First-principles data

Task: estimate the r2SCAN on HSE06 geometries result for the point defect Zn_Al in alpha-aluminum(III) oxide [R-3c] (charge +1, spin 1, about C3 symmetry, nucleus: Al with 6 O at 1.84 to 1.96 Å, 1.9 Å from the atom with the most spin, mean of 3 alike) (remark: the sign means little, as η is near 1).
Answer: ²⁷Al quadrupolar coupling constant -2.20 MHz

Task: estimate the HSE06 result for Ge on Al's site in wurtzite AlN [P63mc] (charge 0, spin 1/2, about Cs symmetry, nucleus: Al with 4 N at 1.89 to 1.90 Å, 5.2 Å from the atom with the most spin) (remark: this charge is never the stable one).
Answer: ²⁷Al quadrupolar coupling constant 1.73 MHz, asymmetry of the EFG tensor 0.01, spin density integrated over the atom's Voronoi cell 0.003 electrons and s-projected spin magnetization within the atom's PAW sphere 0.001 electrons